| formula | space group | case | theory | remark | free-to-bound emission linewidth at 300 K (electron capture in charge state +2) [eV] |
|---|---|---|---|---|---|
| MgZn3Se4 | P-43m | Ge on Zn's site, an ordered alloy | DD-RSH-CAM | a charge may not be stable | 0.46 |